{"formula": "low-density a-InGaZnO4 model with ρ = 5.53 g·cm⁻³", "case": "Ga atom (bonded to 5 O; 3.38 Å from the defect) at interstitial H (charge -1; as H on metal; nearest metals Zn at 1.8 Å, In at 1.9 Å, Ga at 2.6 Å, Zn at 2.7 Å and Ga at 3.4 Å)", "xc": "r2SCAN", "remark": "such values missed their lab check; a learned potential made the glass; usually not the lowest form at this charge", "quadrupole interaction constant C_Q of the ⁷¹Ga nucleus [MHz]": -20.4, "quadrupolar asymmetry parameter η_Q": 0.84}